Computed values

formula & symmetry & case & theory & remark & result \\
\hline
alpha-Al2O3 & R-3c & Si on Al's site next to Y on Al's site, charge +1, atom: Si with 6 O at 1.79 to 1.86 Å, part of the defect & PBEsol ΔSCF on r2SCAN geometries & such values missed their lab check; the frozen core may make Si's shifts 10 to 20% too large & ΔE$_B$(Si 2p) relative to Si_Al (q = +1) -0.15 eV \\
encounter complex in the gas-phase protolytic reaction of Sc(CH$_3$O)$_2$Cl with CH$_3$OH yielding Sc(CH$_3$O)$_3$ and HCl & - & multiplicity = 1 & ωB97M-V//ωB97X-D3(BJ) & not checked against measurements & enthalpy change from the free reactants at 298 K -107.8 kJ/mol \\
a-In$_2$O$_3$ & - & In atom (bonded to 4 O; 2.02 Å from the defect) at an O vacancy (charge 0; the missing O was bonded to 3 In; nearest metals In at 1.9 Å, In at 2.0 Å, In at 2.3 Å, In at 2.5 Å and In at 3.4 Å) & HSE06 on r2SCAN geometries & such values missed their lab check, which had only other elements; a learned potential made the glass; it may ionize in a larger cell; includes a lasting rearrangement of the glass & C_Q (e²qQ/h) of ¹¹⁵In -187 MHz \\
low-density a-InGaZnO$_4$ (ρ = 4.75 g/cm³) & - & hydroxyl's H at interstitial H (charge -1; with two electrons trapped on metals) & LAK on r2SCAN geometries & such values missed their lab check, which had only other elements; a learned potential made the glass; some sites may ionize in a larger cell; some sites aren't minima in HSE06; some sites include a lasting rearrangement of the glass; most sites are probably less stable than at charge +1 & magnitude of the ²H NQCC C_Q, 7-site average for O–H groups bound through O to 1 In and 1 Zn 0.260 MHz; magnitude of the ²H NQCC C_Q, 4-site average for O–H groups bound through O to 1 In and 2 Zn 0.293 MHz \\
3C-SiC & - & Na atom occupying a Si lattice site (Na$_{Si}$) & HSE06 hybrid DFT & a further charge may be stable & max. stable charge state q 1 e \\
the reaction TiCpCl3* → TiCl3* + (Cp)* on Al-terminated γ-TiAl(110) precovered with 6.6 H per nm² & - & 1.37 nm² cell & harmonic transition-state theory on r2SCAN+rVV10//rev-vdW-DF2 & the same calculation in rev-vdW-DF2 missed its lab check on clean surfaces' barriers; the energy of spin polarization is rev-vdW-DF2's; counts from the reactant's rearranged layer; the top may be too high, as its layer is in a higher form than the reactant's; DFT didn't follow the whole path; the slab's lower magnetic state isn't used; may be too fast, as any rise to the separated fragments isn't counted & decadic logarithm of the reactive sticking coefficient at 300 °C in the absence of blocking by the layer 0.0 \\
Ti3SiC2 & P63/mmc & Pt migration by the vacancy mechanism, on Si's site, paired with a vacancy of Si & r2SCAN meta-GGA & this method missed its lab check & activation energy for diffusion with a frozen-in vacancy concentration 0.58 eV \\
amorphous InZnO_x (In/Zn = 2/1) & - & O atom (bonded to 3 In and 1 Zn; 2.81 Å from the defect) at an O vacancy (charge +2; the missing O was bonded to 2 In and 2 Zn; nearest metals Zn at 2.0 Å, In at 2.2 Å, Zn at 2.3 Å, In at 2.4 Å and In at 3.6 Å) & HSE06 on r2SCAN geometries & such values missed their lab check; a learned potential made the glass; includes a lasting rearrangement of the glass & ¹⁷O quadrupolar coupling constant C_Q 3.46 MHz \\
amorphous Ga2O3 & - & O atom (bonded to 3 Ga; 2.62 Å from the defect) at an O vacancy (charge 0; the missing O was bonded to 3 Ga; nearest metals Ga at 1.4 Å, Ga at 1.5 Å, Ga at 2.3 Å, Ga at 3.3 Å and Ga at 3.3 Å) & HSE06 on r2SCAN geometries & such values missed their lab check; a learned potential made the glass & ¹⁷O quadrupolar coupling constant C_Q 5.63 MHz \\
polar orthorhombic (Pca21) HfO$_2$ with La on 6.25% of the cation sites and compensating vacancies on 1.56% of the O sites & - & Hf$_{30}$La$_2$O$_{63}$ SQS (one configuration), (001) film strained biaxially by -1%, collective polarization reversal, o-t-o path & DFT-LDA & not checked against measurements; the tetragonal structure is distorted & ferroelectric switching barrier 68.2 meV per formula unit; relative energy of the reversed state (initial state = 0, dopants not redistributed) 45.1 meV per formula unit; P$_s$ along c (ΔP/2) 51.8 μC/cm2 \\
Ru(CH$_2$CHCHCH$_2$)(CO)$_3$* → Ru(CO)$_3$* + CH$_2$CHCHCH$_2$* on Ru(0001) with 1.9 CH$_2$CHCHCH$_2$/nm² preadsorbed & - & 1.59 nm² of surface per periodic cell & rev-vdW-DF2 & this method missed its lab check on clean surfaces' barriers; a ligand is bound by another atom than usual & barrier height from the adsorbed reactant to the transition state 1.01 eV \\
h-BN & P63/mmc & Mg on B's site next to N on B's site, at the measured lattice, charge 0, spin 1/2, about C1 symmetry, nucleus: N with 1 N at 1.31 Å, 1 B at 1.44 Å and 1 Mg at 1.94 Å, 1.31 Å from the atom with the most spin & HSE06 hybrid DFT & - & ¹⁴N isotropic hyperfine coupling constant 6.48 MHz; ¹⁴N dipolar HFCC A$_{dip}$ (A∥ = A$_{iso}$ + 2A_dip) 11.3 MHz; Voronoi atomic spin population ρ 0.207 electrons; site-projected net spin of s character (PAW sphere) 0.004 electrons; local p-channel spin population (PAW-sphere projection) 0.123 electrons \\
a Si dangling bond (backed by two Si and one O) with B in place of the Si near the interface of HfO2/SiO2 on Si(001) & - & 0.5 Å into the Si from interface 4, the lower (001) face of Si against SiO2 & HISS & one site in one model; not checked against measurements & passivation reaction energy (negative if exothermic) exchanging atoms with α-rhombohedral B and Si (Fermi level at mid-gap of Si) -0.30 eV \\
NbSi$_2$ & P6$_2$22 & Cr in an interstitial position (Cr$_{i}$) & RPBE on r2SCAN geometries & not checked against measurements & heat of solution of Cr from bulk chromium 2.67 eV \\
rearranged form of fluorinated rutile TiO2(110), with terminal F and bridging F & - & recoil ejection of F from the surface, outward normal impulse on an outermost fluorine atom bound to 1 surface titanium atom, 1.15 nm² simulation cell at 0 K & r2SCAN molecular dynamics & not checked against measurements & estimated kinetic energy remaining in the outward motion of F once free of the surface, given a recoil of 6.419 eV 0.05 eV; estimated kinetic energy remaining in the outward motion of F once free of the surface, given a recoil of 6.772 eV 0.44 eV; estimated kinetic energy remaining in the outward motion of F once free of the surface, given a recoil of 8.36 eV 2.04 eV \\
Si$_3$Ge (space group P-4m2) in which Bi replaces 1.04% of the Si atoms (3.8×10²⁰ cm⁻³) & - & ordered alloy, neutral dopants (periodic supercell), site neighbored by 2 Si and 2 Ge, pristine r2SCAN lattice, site symmetry mm2, spin-orbit coupling excluded & LAK on r2SCAN geometries & not checked against measurements & calculated host bandgap before doping 0.928 eV \\
GaAs & F$\bar{4}$3m & As-site Ga at the Ga core of the perfect 60° dislocation with a full lattice Burgers vector, Burgers vector 1/2⟨110⟩, line along ⟨110⟩, glide plane (111), core structure: glide set, with a 5/7 ring and a single period, one defect per 16.0 Å of line & r2SCAN meta-GGA & not checked against measurements; includes the potential of a charged line, which depends on the cell & charge transition level ε(0/-2) at the dislocation core, relative to the bulk VBM 0.35 eV \\
aq. Br$_2$ oxidation of In(OH)$_2$(H$_2$O)-PH$_2$ (In-P bond, InP cluster model) & - & 1 M etchant, +3 explicit H2O, multi-step oxidation & LC-ωPBE-D3(BJ)/SMD//B3LYP-D4 & this method missed its lab check; includes the metal's uptake of water; the metal may hold too few waters & G$_{rel}$ of the reactant complex (RC) at 25 °C, with the infinitely separated reactants set to zero 6.4 kJ/mol; Gibbs energy of I1 relative to the free reactants, with the bond whole and no new non-water group on the metal once the oxidant has split, at 25 °C -166.0 kJ/mol; G(INT2) − G(separated reactants), bond intact, oxidant split, no new ligand other than H2O on the metal, 25 °C -176.4 kJ/mol; ΔG‡ for In-P bond cleavage via TS3 measured from the separated reactants at 25 °C -165.8 kJ/mol; ΔG$_{PC}$ relative to isolated reactants (T = 25 °C) -280.9 kJ/mol \\
amorphous InZnO_x (In/Zn = 1/2) & - & Zn atom (bonded to 4 O at 1.95 to 2.01 Å), defect-free quenched configuration #3 & r2SCAN meta-GGA & such values missed their lab check; a learned potential made the glass & ⁶⁷Zn NQCC (C_Q) 17.9 MHz; quadrupolar asymmetry parameter η$_Q$ 0.19 \\
H-terminated Ge(110) (one H per surface Ge atom) & - & etch step (*Ge)(*GeH)2Ge(OH) + HF(g) → (*GeH)2GeF(OH) + *GeH (HF breaking the Ge-Ge back bond), computational cell spanning 1.36 nm² in the surface plane & r2SCAN+rVV10 & - & μ$_⊥$(TS) − μ$_⊥$(initial surface) per cell, positive toward the vacuum 0.11 e Å; net charge on the reacting F atom at the transition state from Hirshfeld population analysis -0.12 e; net charge on the reacting H atom at the transition state from Hirshfeld population analysis 0.09 e; out-of-plane dipole change per cell with the reaction products still adsorbed (relative to the surface before reaction, positive outwards) -0.03 e Å \\
α-cristobalite SiO$_2$(101) at a single-silanol coverage of 4.9 groups/nm² & - & etch step (*O)2GeF2 + HF(g) + H2O(g) → (*O)GeF3 + *OH + H2O(g) (HF breaking the Ge-O back bond, with H2O as the proton's relay; once the site has reacted with 1 HF; Ge in place of the reacting Si atom), computational cell spanning 1.63 nm² in the surface plane & RPBE//r2SCAN+rVV10 & r2SCAN+rVV10 missed its lab check on barriers; the saddle may be that of another motion & barrier height ΔE‡ above the adsorbed pre-reaction complex 1.40 eV; barrier height relative to the separated reactants 0.57 eV; E$_a$,rev (from adsorbed products) 1.05 eV; overall energy barrier (largest increase from any state to a subsequent one, including desorption) 1.40 eV \\
zinc-blende CdTe & F-43m & interstitial B & DD-RSH-CAM & a lower state may be missing; a further charge may be stable; this method missed its lab check & max. stable charge state q 3 e; lower limit of the stable charge states -1 e \\
Fd-3m diamond doped to a level of 1.4×10²¹/cm³ by replacing 0.781% of its C with Te & - & without spin-orbit coupling, r2SCAN cell size and shape kept as before doping, periodically spaced neutral dopants, local point group 3m & TASK on r2SCAN geometries & not checked against measurements & calculated host bandgap before doping 4.302 eV \\
amorphous indium gallium zinc oxide with an atomic ratio of In:Ga:Zn = 5:1:6 & - & In atom (bonded to 5 O; 2.58 Å from the defect) at interstitial H (charge -1; as H on metal; nearest metals Zn at 1.6 Å, In at 2.6 Å, Zn at 2.7 Å, Ga at 3.1 Å and Zn at 3.1 Å) & HSE06 on r2SCAN geometries & such values missed their lab check, which had only other elements; a learned potential made the glass; usually not the lowest form at this charge; includes a lasting rearrangement of the glass & C_Q (e²qQ/h) of ¹¹⁵In 149 MHz \\
amorphous InZnO_x (In/Zn = 1/5) & - & O atom (bonded to 1 In and 3 Zn; 3.73 Å from the defect) at interstitial H (charge +1; as a hydroxyl; nearest metals Zn at 2.3 Å, Zn at 2.4 Å, Zn at 2.5 Å, Zn at 2.5 Å and Zn at 2.8 Å) & HSE06 on r2SCAN geometries & such values missed their lab check; a learned potential made the glass & ¹⁷O quadrupolar coupling constant C_Q 2.56 MHz \\
amorphous In-Ga oxide (In:Ga = 2:1) & - & In atom (bonded to 6 O; 3.44 Å from the defect) at interstitial H (charge +1; as a hydroxyl; nearest metals In at 2.4 Å, In at 2.4 Å, In at 3.0 Å, Ga at 3.1 Å and Ga at 3.1 Å) & HSE06 on r2SCAN geometries & such values missed their lab check, which had only other elements; a learned potential made the glass & C_Q (e²qQ/h) of ¹¹⁵In 154 MHz \\
*MoOF$_4$ → *MoF$_4$ + *O on C$_2$H$_5$*-precovered Mo(110), 3.6 C$_2$H$_5$* nm⁻² & - & 1.12 nm² of surface per periodic cell & harmonic transition-state theory on optB88-vdW//rev-vdW-DF2 & the same calculation in rev-vdW-DF2 missed its lab check on clean surfaces' barriers; may be too fast, as any rise to the separated fragments isn't counted & decadic logarithm of the reactive sticking coefficient at 300 °C in the absence of blocking by the layer 0.0 \\
ordered Mg$_{0.5}$Zn$_{0.5}$Se & P$\bar{4}$m2 & Gd atom occupying a Mg lattice site (Gd$_{Mg}$), chemically ordered alloy & r2SCAN+rVV10 & - & nearest-neighbor Gd-Se distance (charge state +1) 2.73 Å; displacement of Gd from the lattice site in charge state +1 0.02 Å \\
amorphous In-Ga-Zn oxide (In:Ga:Zn = 1:1:4) & - & O atom (bonded to 1 Ga and 2 Zn; 2.96 Å from the defect) at an O vacancy with one H 3.4 Å away (charge -1; as H on metal; the missing O was bonded to 1 Ga and 2 Zn; the metals nearest to the vacant site are Zn at 1.6 Å, Zn at 1.7 Å, Zn at 2.1 Å, Zn at 2.2 Å and Zn at 3.3 Å) & r2SCAN meta-GGA & not checked against measurements; a learned potential made the glass; it may ionize in a larger cell; metals trap two of the electrons, and in HSE06 such forms are almost never as stable as charge +1; includes a lasting rearrangement of the glass; without the cell's charged background, about 0.2 eV higher per unit of positive charge; with the core hole its sign may differ & initial-state O 1s core-level shift (CLS) from the mean O binding energy in the defect-free film -0.44 eV; O 1s binding energy shift in the initial-state approximation, relative to the same atom without the defect 0.15 eV \\
ordered Mg$_{0.125}$Zn$_{0.875}$Se & F$\bar{4}$3m & C in an interstitial position (C$_{i}$), ordered alloy, elemental reference states for all atomic chemical potentials & HSE06 hybrid DFT & a lower state may be missing; not checked against measurements & formation energy E$_f$ of the defect with charge -1 for a Fermi level at the top of the valence band 7.72 eV; formation energy E$_f$ of the defect with charge -2 for a Fermi level at the top of the valence band 10.22 eV \\
polar Pca2₁ phase of HfO$_2$ with 12.5 cat.% Ce & - & (001) film, biaxial strain ε = -2%, one quasi-random cation arrangement in a Hf$_{28}$Ce$_4$O$_{64}$ cell & r2SCAN+rVV10 & - & average Born effective charge of Ce 5.53 e; average Born effective charge of Hf 5.27 e; average Born effective charge of O -2.65 e \\
extra oxygen atom in an interstitial position near the SiO$_2$/SiC(11$\bar{2}$0) boundary (4H polytype) & - & 0.0 Å from interface 1 on the a-SiO$_2$ side, q = +2: 3 Si neighbours, q = -2: 2 Si neighbours, E$_F$ = E$_{VBM}$(4H-SiC), O$_2$ molecule as reference & HISS & one site in one model; includes a wider rearrangement of the stack; the defect moves or rebonds away from this site; its depth differs with its charge; not checked against measurements & E$_{form}$(q = +2) -3.63 eV; E$_{form}$(q = +1) -2.04 eV \\